Calculated properties

adsorbate-free β-Ga<sub>2</sub>O<sub>3</sub>(010), O atom (bonded to C; O-C 1.13 Å) of intact adsorbed Mo(CO)6, coverage 0.73 per nm²; r2SCAN ΔSCF on r2SCAN+rVV10 geometries (remark: its lab check passed, but had no case like this; the surface is metastable, as it has a lower form; less sure, as electrons probably drifted into a level that the hole pulls down); O 1s core ionization energy (relative to the vacuum level of the surface with no adsorbate, calibrated using one experimental peak) 540.41 eV; O 1s core-level shift with respect to the substrate line 4.07 eV; core-hole screening contribution to the O 1s BE shift relative to the substrate signal 0.41 eV
MgZnSe<sub>2</sub> (P-4m2, #115), antimony atom occupying a zinc lattice site, an ordered alloy; DD-RSH-CAM; zero-phonon transition energy for hole capture by the q = 0 defect 2.45 eV; lattice relaxation energy for hole capture by the 0 charge state 0.80 eV; average phonon energy ⟨ħω⟩ for hole trapping at a defect of charge 0 18 meV; HR factor S, lower limit (h⁺ capture, charge state 0) 45.1; classical hole capture barrier (q = 0) 0.86 eV; luminescence peak if a centre of charge 0 captures a hole radiatively 1.65 eV
zinc-blende GaAs (F-43m), O on As's site next to a vacancy of Ga, net spin 1 μB at charge -1 and 0 μB at charge -2; r²SCAN (remark: such values missed their lab check); Franck–Condon energy E<sub>FC</sub> in final charge state -1, from the ground-state geometry of initial charge state -2 0.09 eV; Huang–Rhys factor on the q = -1 potential energy surface, starting from the q = -2 structure 6.8; ħω_eff, charge state q = -1, along the -1/-2 configuration coordinate 12 meV; Franck–Condon energy E<sub>FC</sub> in final charge state -2, from the ground-state geometry of initial charge state -1 0.12 eV; Huang–Rhys factor on the q = -2 potential energy surface, starting from the q = -1 structure 8.5; ħω_eff, charge state q = -2, along the -1/-2 configuration coordinate 13 meV
H-Ge(110) surface with each top Ge atom singly terminated, etch step Cl2(g) → Cl (on a further Ge) + Cl (on the site's own Ge), with the surface's Ge-Ge and Ge-Ge parted, and Ge-H formed (the first reaction of Cl2 near the Ge-Ge chain bond of (*Ge)(*GeH)2GeH), 1.36 nm² cell; transition-state theory on HSE06-D3(BJ)//r2SCAN+rVV10 (remark: r2SCAN+rVV10 missed its lab check on barriers; a lower path may exist; another bond may react more easily); log10 reaction rate (s⁻¹ per free site, from gas, 1 Torr, 25 °C) -10.5; log10 reaction rate (s⁻¹ per free site, from gas, 1 Torr, 250 °C) -4.4; log10 reaction rate (s⁻¹ per free site, from gas, 1 Torr, 600 °C) -1.1; log10 of the elementary-step rate constant in s⁻¹ from the adsorbed state at T = 25 °C -3.7; log10 of the elementary-step rate constant in s⁻¹ from the adsorbed state at T = 250 °C 3.5
SiH<sub>2</sub>Cl<sub>2</sub> adsorbed on Si-terminated IrSi(011) (axes b < a < c) with 5.1 F per nm² adsorbed beforehand, 1.57 nm² cell; rev-vdW-DF2 (remark: this method missed its lab check on clean surfaces; it may split as it lands); ΔE<sub>ads</sub> (negative for stable adsorption) -0.61 eV
the reaction Ni(CH2CHCH2)(Cp)* → Ni(CH2CHCH)(Cp)* + H* on Al/Ni-terminated NiAl(110) precovered with 12.8 Al per nm², 0.94 nm² cell; harmonic transition-state theory on optB88-vdW//rev-vdW-DF2 (remark: the same calculation in rev-vdW-DF2 missed its lab check on clean surfaces' barriers; the surface itself rearranges; may be too fast, as any rise to the separated fragments isn't counted); log10 k<sub>fwd</sub> (s⁻¹) at 200 °C 3.5; log10 k<sub>fwd</sub> (s⁻¹) at 300 °C 5.2; log10 k<sub>fwd</sub> (s⁻¹) at 400 °C 6.3; common logarithm of the reaction probability per molecule striking the surface from the gas at 300 °C 0.0
amorphous Hf0.5Zr0.5O2 on amorphous SiO2, Zr atom (bonded to 5 O at 1.97 to 2.81 Å; 3.9 Å from the defect's centre; 2.3 Å into the amorphous Hf0.5Zr0.5O2 from the interface) at an O vacancy (charge -2; 5.6 Å into the amorphous Hf0.5Zr0.5O2 from the interface) in a stack; HSE (remark: one small model of the interface; includes a wider rearrangement of the stack); q<sub>IAO</sub>(Zr) in the ground state 1.34 e
the aqueous reaction CH3COOH + Zr(OH)3(OZr(OH)3) → Zr(OH)3(OC(O)(CH3)) + Zr(OH)4, undissociated molecules at 1 mol/L in pure water, no explicit solvent; r2SCAN-D4/SMD//B3LYP-D4 (remark: checked against only a few measurements); Gibbs free energy of reaction at 25 °C 12.6 kJ/mol
vapor-phase conversion of W(CH<sub>3</sub>)<sub>6</sub> and OH into W(CH<sub>2</sub>)(CH<sub>3</sub>)<sub>5</sub> and H<sub>2</sub>O by an abstraction mechanism; r2SCAN-D4//ωB97X-D3(BJ) (remark: the same calculation in ωB97M-V missed its lab check on activation energies); ΔH‡(298 K) relative to separated reactants on the doublet surface -32.7 kJ/mol
c-BN, carbon-carbon pair (C<sub>N</sub>–C<sub>N</sub>), charge -1, spin 1/2, about C2v symmetry; r2SCAN on HSE06 geometries; integrated spin density summed over all B sites 0.26 electrons; integrated spin density summed over all C sites 0.48 electrons; integrated spin density summed over all N sites 0.26 electrons
gaseous Mn(C13H23)2 (C13H23 has SMILES C=C(C=C([CH2-])C(C)(C)C)C(C)(C)C), from the crystal with space group C2/c, 4 formula units per primitive cell; r2SCAN on an unrelaxed geometry taken from a crystal; E(S = 3/2) − E(S = 5/2) 161 kJ/mol; E(S = 1/2) − E(S = 5/2) 215 kJ/mol
bare Ta(110), surface Ta atom (bonded to 10 Ta, and to C and Ru of the adsorbate; level with the adsorbate-free surface's top heavy atom; one of 3 alike) beside the adsorbed product of the step Ru(dmbd)(CO)3 → Ru(dmbd)(CO)2* + CO* (dmbd = 2,3-dimethylbutadiene), coverage 0.81 per nm²; PBEsol ΔSCF on r2SCAN+rVV10 geometries (remark: its lab check passed, but had no case like this; the product may have lower forms); E<sub>B</sub>(Ta 4f7/2) (E<sub>F</sub> = 0, calibrated to one experimental line) 21.98 eV; Ta 4f7/2 core-level shift with respect to the substrate line 0.41 eV
S adsorbed on clean W(110), coverage 1.2 nm⁻², reaction 1/2 S2(g) → S(surface), 0.85 nm² cell; rev-vdW-DF2//r2SCAN+rVV10 (remark: r2SCAN+rVV10 missed its lab check); mean energy of reaction for building up this coverage from zero -3.79 eV
Mo (Im-3m), Ca migration by the vacancy mechanism, on Mo's site, paired with a vacancy of Mo; r²SCAN (remark: this method missed its lab check on differences between solutes); Q with thermal equilibrium vacancies 4.14 eV; activation energy of diffusion at a fixed vacancy concentration 1.03 eV
otherwise adsorbate-free InP(110) surface, reaction SH* → S* + H* (decomposition of an adsorbed fragment; the group's H moves to a surface P atom that is three or more bonds from its site, and its S atom bonds to a surface In atom that is two bonds from its site) at two bonded surface atoms (In-SH and P-H), 1.47 nm² cell; transition-state theory on RPBE//r2SCAN+rVV10 (remark: r2SCAN+rVV10 missed its lab check on barriers); log10[k(400 °C)/s⁻¹], starting from the first state of the path 7.7; log10[k(550 °C)/s⁻¹], starting from the first state of the path 8.4; log10[k(700 °C)/s⁻¹], starting from the first state of the path 8.9
polar orthorhombic (Pca21) HfO2 with N on 1.56% of the anion sites and H on 1.56% of the anion sites, stress-free, Hf32O62NH cell, single domain, axis 1 the long one and 3 along the polarization as counted from fluorite; r2SCAN+rVV10 (remark: not checked against measurements); elastic constant C<sub>11</sub> 414 GPa; elastic constant C<sub>22</sub> 416 GPa; elastic constant C<sub>33</sub> 411 GPa; elastic constant C<sub>23</sub> 136 GPa; elastic constant C<sub>13</sub> 122 GPa; elastic constant C<sub>12</sub> 158 GPa
Ti<sub>2</sub>N (P4<sub>2</sub>/mnm, #136), anti-rutile-type structure, in shear on (010) along [001], other stresses relaxed; r²SCAN; strain perpendicular to the slip plane at a shear strain of 18.4% 3.4 %; strain perpendicular to the slip plane at a shear strain of 19.2% 4.2 %; strain perpendicular to the slip plane at a shear strain of 21% 5.4 %
Si(100)-(2×1), with one H on each dimer atom, after 6.8 exchanges per nm² of H for Cl, one impact of a neutral 25 eV Ar atom, incident along the normal, on a line that passes 1.95 Å from Cl 1.9 Å above the top and 1.23 Å from Si 2.5 Å below the top, slab at 0 K, depths below the host's highest atom, negative above it; r2SCAN molecular dynamics (remark: one trajectory, not a mean); projectile depth position (t = 670.3 fs) -4.51 Å
reaction RhCl(CO)2* → Rh(CO)2* + Cl* on Si-terminated MnP-type RhSi(011) (axes b < a < c) precovered with 7.6 Cl per nm², 1.58 nm² cell; harmonic transition-state theory on optB88-vdW//rev-vdW-DF2 (remark: the same calculation in rev-vdW-DF2 missed its lab check on clean surfaces' barriers; the layer rearranges into a higher form than its reference, and a lower one may exist; any barrier to entering the layer is left out; may be too fast, as any rise to the separated fragments isn't counted); common logarithm of the reaction probability per surface collision from the gas phase at 300 °C, layer blocking not included 0.0
Sn_3/ML-MoTe<sub>2</sub> (ML = monolayer), lowest form found, unreacted with the surface; rev-vdW-DF2 (remark: the same calculation in r2SCAN+rVV10 missed its lab check; the program warned about an electronic state); average energy per atom needed to remove all atoms of the cluster from the surface to vacuum as free atoms 2.36 eV
CaF<sub>2</sub> (Fm-3m, #225), lanthanum-lanthanum pair (La<sub>Ca</sub>–La<sub>Ca</sub>), in its lowest form at each charge; DD-r2SCAN (remark: the pair may not be bound; not checked against measurements); minimum eigenvalue of the elastic dipole tensor P(q = +2), electron chemical potential at the VBM (positive for a defect that expands the host) 13.9 eV; intermediate principal value of the elastic dipole tensor (positive = expansive) for charge state +2, Fermi level at the VBM 14.2 eV; highest elastic dipole principal value for the defect with charge +2, Fermi level at the top of the valence band (expansion positive) 14.4 eV
cubic Y2O3 (Ia-3), F on O's site next to F on O's site, charge -1, spin 1/2, about C1 symmetry, nucleus: F with 4 Y at 2.33 to 2.42 Å, 1 F at 2.49 Å and 4 O at 2.58 to 2.65 Å, part of the defect, 4.5 Å from the atom with the most spin; HSE (remark: in a test radical the isotropic part was over 25% off the all-electron value); ¹⁹F isotropic hfc constant -0.01 MHz; axial component b of the fluorine-19 hyperfine interaction (A∥ = a<sub>iso</sub> + 2b) 0.32 MHz
Al(N(CH3)2)3F adsorbed on Al/Ru-terminated RuAl(110); rev-vdW-DF2; net Bader charge of the adsorbate -0.61 e; adsorption-induced work function change at a coverage of one adsorbate per 1.77 nm² -0.44 eV; harmonic ν<sub>max</sub> of the adsorbate 3094 cm⁻¹
LiF(100) slab, reaction Li* + DME(g) → Li(DME)* (DME = 1,2-dimethoxyethane) at a top Li atom (originally bonded to 5 F), 1.18 nm² cell; rev-vdW-DF2//r2SCAN+rVV10 (remark: not checked against measurements); ligand-uptake reaction energy -0.53 eV
adsorbate-free wurtzite-structure ZnO(10-10), ordered monolayer of the amine C6H7N (R-NH2 → RNH2*, R = phenyl), 2.98 molecules per nm², 1 per cell; r2SCAN+rVV10 on rev-vdW-DF2 geometries (remark: not checked against measurements); energy of reaction per attached molecule starting from the unfunctionalised substrate and the gas (negative if downhill) -1.79 eV
sixfold-coordinated site on ScF<sub>3</sub>(100), reaction Sc* + 3 F* + 3 CH3OH(g) → Sc vacancy + Sc(OCH3)3(g) + 3 HF(g) at a top Sc atom (originally bonded to 6 F), 1.62 nm² cell; r2SCAN+rVV10 (remark: this method missed its lab check on which materials etch; includes a rearrangement of the surface; the vacancy's form may be peculiar to r2SCAN+rVV10); energy change of the overall reaction per etched atom 6.19 eV
α-cristobalite SiO<sub>2</sub>(101) terminated by 4.9 non-geminal single silanol groups per nm², reaction O-V(NMe2)3* → O-VH(NMe2)2* + MeN=CH2 (β-hydride elimination; following O-H* + V(NMe2)4 → O-V(NMe2)3* + HNMe2; the grafted V is bonded to one O of the surface), 1.63 nm² cell; ωB97M-V//r2SCAN+rVV10 with a CCSD(T) cluster correction (remark: not checked against measurements; the reference surface isn't in its lowest form); desorption energy of the volatile product 1.01 eV
HfZrO<sub>4</sub> (Pc, #7), gold atom occupying a hafnium lattice site, net spin 0 μB at charge -1 and 1 μB at charge -2; HSE (remark: such barriers missed their lab check, and real ones can be far lower); Marcus barrier for conduction-band electron capture by the -1 charge state 0.35 eV
a free-standing (001) film of 2 cation layers cut from polar orthorhombic (Pca21) HfO2, polar axis c, with 2 H2O taken up on each face per 26 Å² cell; HSE06 on r2SCAN+rVV10 geometries (remark: not checked against measurements; it may have no barrier to the lower form; sensitive to the arrangement of H; only metastable; the k-mesh can miss a band edge); bulk-referenced electron affinity (positive polarization face) 0.01 eV; electron affinity from the bulk CBM at the negative polar surface 0.44 eV
Sn at the (11-23)[1-100] symmetric tilt grain boundary in hcp Ru, substituting for Ru 2.6 Å from the boundary plane, one solute atom per 0.83 nm²; r²SCAN (remark: this method missed its lab check); E<sub>seg</sub> relative to a substitutional site in bulk Ru (negative if bound) -0.27 eV
GaN(10-10) with one F atop each top-layer Ga and one H atop each top-layer N, after 8.1 HF/nm² uptake, 0.99 nm² cell; r2SCAN+rVV10 (remark: a rebuilt layer, which a real surface needn't reach); mean net atomic charge (Bader) before modification, surface Ga that gains 1 added F neighbours 1.80 e; mean Bader charge of surface Ga bonded to 1 added F, after modification 1.88 e; mean Ga–N back-bond length before modification, for back bonds that stay intact, surface Ga bonded to 1 of the added F 1.939 Å; final mean length of surviving Ga–N back bonds at surface Ga coordinated by 1 added F 1.973 Å
clean (110) facet of In<sub>0.5</sub>Ga<sub>0.5</sub>As, etch step NF3(g) → F (on 1 In) + NF2 (on 1 As) (NF3 breaking its N-F bond), 1.46 nm² cell; r2SCAN+rVV10 (remark: the alloy is an ordered stand-in; charges from the smooth valence density); partial charge (Bader) on the reacting indium at the transition state 0.85 e; partial charge (Bader) on the reacting nitrogen at the transition state 0.83 e; partial charge (Bader) on the reacting fluorine at the transition state -0.43 e